First-principles data

Calculations on a neutral N self-interstitial in ordered Ga0.5In0.5N (P3m1) (36-atom cell, from the pure elements) with DFT-r2SCAN yield a formation energy of 3.22 eV. With rSCAN, we obtain for a neutral vacant Ru site in Ru3RhAl4 (Im-3m) (32-atom cell) a density of states within about 0.4 eV of the Fermi level of 0.554 states/eV per atom. With DFT-PBE, we obtain for a (010)-oriented ordered Ge0.5Si0.5O2 surface (Cmmm) (15.3 Å film) an ionization energy of 7.83 eV. With DFT-PBEsol, we obtain for a neutral vacant La site (20-fold site) in LaIr3 (C2/m) (36-atom cell) a density of states within about 0.4 eV of the Fermi level of 0.904 states/eV per atom. With DFT (LDA), we obtain for ScInAlGaO6 (R3) (remark: doubtful: it includes the strain energy of another functional's geometry) an energy of mixing from ScInGa2O6 and ScInAl2O6 in the R3 structure of -0.750 meV/atom. Calculations on a (010)-oriented film of PbTe (lead telluride) (about 8 Å thick, with Se for the outermost Te) with rSCAN yield an electron affinity of 4.10 eV. Calculations on a (100)-oriented NbW surface (Cmmm) (11.2 Å film) with DFT-PBEsol yield a mean distance to the nearest neighbour of 2.698 Å, a distance between the film's outermost nuclei of 9.538 Å and a shortest distance between two atoms of 2.621 Å. Calculations on CsAuBr3 perovskite (I4/mmm) with PET-OMat-S (machine-learned potential) yield a volume of 37.4 Å³/atom. Calculations on γ-nickel orthosilicate with WC yield a computed widest gap near the Fermi level of 0.872 eV and a computed gap between filled and empty levels of 0.872 eV. Calculations on VNbO4 (P-42_1m) with DFT-PBE yield a formation energy of -2.54 eV/atom. With DFT-PBEsol, we obtain for Ba3ZrRu2O9 (P6_3/mmc) a density of states within about 0.4 eV of the Fermi level of 0.449 states/eV per atom. Calculations on Mn2NF (R-3m) with DFT-PBE (remark: not the ground state) yield a lattice constant a of 3.093 Å and a lattice constant c of 15.43 Å. With PET-MAD-S 1.6 (machine-learned potential), we obtain for a (11-20)-oriented ordered Mo0.5W0.5N surface (P-6m2) (5.7 Å film) a surface energy of 2.05 J/m2. With MACE-MPA-0 (machine-learned potential), we obtain for a neutral Ga vacancy (site 1 of 2) in Ga2AlAs3 (P3m1) (24-atom cell, from the pure elements) a formation energy of 2.63 eV. With rev-vdW-DF2, we obtain for a neutral H self-interstitial in Li2PdH4 (I4/mmm) (28-atom cell, from the pure elements) (remark: doubtful: it includes the strain energy of another functional's geometry) a formation energy of 1.20 eV. Calculations on a freestanding sheet of VAsBr (P3m1) (1 layer) with MS2 yield a net magnetic moment of 0.33 μB/atom.